Simulation summary

transition-state theory on ωB97M-V//r2SCAN+rVV10 with a CCSD(T) cluster correction predicts that the ligand transfer F* + SiHCl(CH3)2 → Cl* + SiHF(CH3)2, which hands Cl to a top Si atom (originally bonded to 3 O and 1 F) on amorphous SiO2 (4.1 F nm⁻²) (A = 1.45 nm² per surface cell) (remark: r2SCAN+rVV10 missed its lab check on barriers; one patch of a glass that a learned potential made) has a lg(r/s⁻¹) per free surface site at 150 °C, starting from the gas at a pressure of 1 Torr of -18.8, a lg(r/s⁻¹) per free surface site at 250 °C, starting from the gas at a pressure of 1 Torr of -15.2, a lg(r/s⁻¹) per free surface site at 350 °C, starting from the gas at a pressure of 1 Torr of -12.7, a log10 k (k in s⁻¹) at 150 °C, starting from the adsorbed state of -12.0, a log10 k (k in s⁻¹) at 250 °C, starting from the adsorbed state of -7.5 and a log10 k (k in s⁻¹) at 350 °C, starting from the adsorbed state of -4.4.
transition-state theory on HSE06-D3(BJ)//r2SCAN+rVV10 predicts that the etch step Cl2(g) → Cl (on a further Si) + Cl (on a further Si), with the surface's Si-Si and Si-Si and Si-H parted (the first reaction of Cl2 near the Si-Si back bond of (*Si)2SiCl2; once the site has reacted with 1 HCl) on Si(111), with one H on each top Si atom (1.15 nm² cell) (remark: r2SCAN+rVV10 missed its lab check on barriers; another bond may react more easily; its electronic state is in doubt) has a lg(r/s⁻¹) per free surface site at 25 °C, starting from the gas at a pressure of 1 Torr of -8.4, a lg(r/s⁻¹) per free surface site at 250 °C, starting from the gas at a pressure of 1 Torr of -3.4, a lg(r/s⁻¹) per free surface site at 600 °C, starting from the gas at a pressure of 1 Torr of -0.5, a log10 k (k in s⁻¹) at 25 °C, starting from the adsorbed state of -2.6, a log10 k (k in s⁻¹) at 250 °C, starting from the adsorbed state of 4.0 and a log10 k (k in s⁻¹) at 600 °C, starting from the adsorbed state of 7.6.